Calculated properties

formula  functional  remark  adsorption energy from the free atom (negative if bound) [eV]
single tungsten adatom on the (0001) surface of ruthenium with quarter-monolayer carbon coverage  DFT-PBEsol  the same calculation in r2SCAN+rVV10 missed its lab check on metal adatoms; the adatom is metastable, as it's lower once it enters or rearranges the surface; the added element's arrangement is assumed  -7.832
tungsten adatom on copper (100)  DFT-PBEsol  the same calculation in r2SCAN+rVV10 missed its lab check on metal adatoms; functionals disagree on its spin  -4.151
lone Ru adatom on two epitaxial Cu monolayers strained to the in-plane lattice of the underlying Rh(111)  DFT-PBEsol  the same calculation in r2SCAN+rVV10 missed its lab check on metal adatoms; the added element's arrangement is assumed  -4.277
single Co adatom on bare Ti-terminated TiN(111)  r2SCAN+rVV10  this method missed its lab check on metal adatoms; functionals disagree on its spin; the slab's magnetism may be an artefact  -4.174
Ir adatom (single) on Ir(111), top layer Ir_3Co in composition  r2SCAN+rVV10  this method missed its lab check on metal adatoms; the program warned about an electronic state; the added element's arrangement is assumed  -5.755
isolated Cu adatom on Mo(110) with 25% Ir in the top layer  r2SCAN+rVV10  this method missed its lab check on metal adatoms; the added element's arrangement is assumed  -3.816
isolated Mo adatom on W(110) with 25% Ag in the top layer  RPBE  the same calculation in r2SCAN+rVV10 missed its lab check on metal adatoms; the added element's arrangement is assumed  -5.066
isolated Ru adatom on a pseudomorphic Nb monolayer on Ta(110)  RPBE  the same calculation in r2SCAN+rVV10 missed its lab check on metal adatoms; the added element's arrangement is assumed  -5.853